DFT results

Q: What does r2SCAN+rVV10 give for a tetragonal CoPt (100)/orthorhombic PtSi (101) stack?
A: The work of separation per unit area is 3.78 J/m^2, the shortest nearest-neighbor distance across the interface is 2.36 angstrom and the work function difference (film minus the substrate) is -0.430 eV.

Q: What does r2SCAN+rVV10 give for a hexagonal Cd (0001)/rock-salt MgO (100) stack?
A: The shortest nearest-neighbor distance across the interface is 2.75 angstrom and the interface dipole is 0.749 eV.

Q: What does r2SCAN+rVV10 give for a tetragonal Ir₃Si (001)/fcc Cu (110) stack, lattice match 3?
A: The work of separation per unit area is 3.95 J/m^2, the shortest nearest-neighbor distance across the interface is 2.37 angstrom and the work function difference (film minus the substrate) is 0.794 eV.

Q: What does r2SCAN+rVV10 give for Fm-3m NbN(100) on Pnma GaO2H(100) (remark: this method failed a lab check: work of separation)?
A: The work of separation per unit area is 1.28 J/m^2.

Task: estimate the r2SCAN with hybrid band edges result for Sc₀.₅Sn₀.₅O₁.₀₇N₀.₄₆ deposited on 4H-SiC (remark: a learned potential made the glass; this method failed a lab check: barrier for electrons).
Answer: conduction band offset (insulator relative to the semiconductor) -1.13 eV

Task: estimate the r2SCAN+rVV10 with HSE06 band edges result for Hf(0001) on SrHfO3(001) (orthorhombic perovskite structure).
Answer: φ_Bn 1.05 eV

Task: estimate the r2SCAN+rVV10 with HSE06 band edges result for a cubic TiN (100)/hexagonal BaAgSb (101̄0) stack (remark: this method failed a lab check: a barrier's change between two metals on one substrate).
Answer: φ_Bn 0.158 eV and φ_Bp 0.197 eV

Task: estimate the r2SCAN+rVV10 result for a tetragonal Co₂B (101)/hexagonal Zr (101̄0) stack.
Answer: work of separation per unit area 4.84 J/m^2, shortest nearest-neighbor distance across the interface 2.35 angstrom and work function difference (film minus the substrate) 0.588 eV